Simulation summary

Calculations on VZrSnSe6 (No. 146) with rVV10 yield an elastic tensor component C44 of 9.95 GPa and an isotropic Poisson ratio (VRH) of 0.295.
With SevenNet-l3i5 (machine-learned potential), we obtain for Sr2Li2SSeF2 (No. 99) an elastic tensor component C44 of 29.02 GPa, an isotropic Poisson ratio (VRH) of 0.268, a speed of sound (longitudinal, polycrystalline) of 4.909 km/s, a speed of sound (shear waves, polycrystal) of 2.762 km/s and an elastic Debye temperature θ_D of 344.6 K.
Calculations on SrMg2PtPb (I4mm) with MACE-MPA-0 (machine-learned potential) (remark: doubtful: it relaxed to a cell whose proportions differ from the given one's by over 8%) yield an elastic tensor component C44 of 23.67 GPa, an isotropic Poisson ratio (VRH) of 0.321, a speed of sound (longitudinal, polycrystalline) of 2.999 km/s, a speed of sound (shear waves, polycrystal) of 1.540 km/s and an elastic Debye temperature θ_D of 173.4 K.
Calculations on ordered Cd0.5Zn0.5S0.75Te0.25 (No. 156) with PET-OMAD-S (machine-learned potential) yield an elastic tensor component C44 of 15.80 GPa, an isotropic Poisson ratio (VRH) of 0.353, a speed of sound (longitudinal, polycrystalline) of 4.016 km/s, a speed of sound (shear waves, polycrystal) of 1.913 km/s and an elastic Debye temperature θ_D of 222.4 K.
With MACE-MPA-0 (machine-learned potential), we obtain for Sc2PdAg (No. 123) an elastic tensor component C44 of 35.60 GPa, an isotropic Poisson ratio (VRH) of 0.337, a speed of sound (longitudinal, polycrystalline) of 4.237 km/s, a speed of sound (shear waves, polycrystal) of 2.103 km/s and an elastic Debye temperature θ_D of 262.0 K.
With PET-OMat-S (machine-learned potential), we obtain for Nb2CrZn (P4/mmm) an elastic tensor component C44 of 21.48 GPa, an isotropic Poisson ratio (VRH) of 0.400, a speed of sound (longitudinal, polycrystalline) of 5.048 km/s, a speed of sound (shear waves, polycrystal) of 2.065 km/s and an elastic Debye temperature θ_D of 277.6 K.
With GGA-PBEsol, we obtain for Ga7As3Sb4 (No. 160) an elastic tensor component C44 of 30.62 GPa, an isotropic Poisson ratio (VRH) of 0.256, a Vickers hardness H_V from an empirical formula of 5.046 GPa, a speed of sound (longitudinal, polycrystalline) of 4.312 km/s, a speed of sound (shear waves, polycrystal) of 2.471 km/s and an elastic Debye temperature θ_D of 275.9 K.
Calculations on CdPb3S3Se (R3m) with PET-MAD-S 1.6 (machine-learned potential) yield an elastic tensor component C44 of 31.19 GPa, an isotropic Poisson ratio (VRH) of 0.335, a speed of sound (longitudinal, polycrystalline) of 3.439 km/s, a speed of sound (shear waves, polycrystal) of 1.714 km/s and an elastic Debye temperature θ_D of 194.2 K.